First-principles data

| Crystal | Symmetry | Method | Remark | Result |
|---|---|---|---|---|
| NaGaTeS | Cc | r2SCAN+rVV10 | without LO-TO splitting | highest optical phonon frequency at Γ 351 cm^-1 |
| intermetallic PtGa | #62 | DFT (PBEsol) | - | phonon contribution to the resistivity at T = 300 K along the best-conducting axis 8.17 μΩ-cm; electrical resistivity anisotropy ratio (max/min) 3.35; ρ_ph(77 K) from Ziman's resistivity formula 2.36 μΩ-cm; temperature coefficient of the phonon-limited resistivity at 300 K 0.35 % per K; τ_Drude(300 K) 10.8 fs; plasma frequency (PBEsol) 6.17 eV |